At the r2SCAN ΔSCF on r2SCAN+rVV10 geometries level, a C atom (in C4H11NSi; bonded to 2 H and Si) of the adsorbed product of the step O-SiMe2(NMe2)* + H → O-SiMe(NMe2)(CH2)* + H2 (earlier: SiMe2(NMe2)2 binds at O-H and loses NMe2 as HNMe2) on α-cristobalite SiO2(101) surface with 4.9 single silanol groups per nm² (adsorption density 0.61 nm⁻²) (remark: its lab check passed, but had no case like this; the product may have lower forms; less sure, as electrons probably drifted into a level that the hole pulls down; about the mean of a spin-split line) shows a C 1s binding energy (referenced to the vacuum level of the adsorbate-free surface, calibrated to one measured line) of 290.66 eV.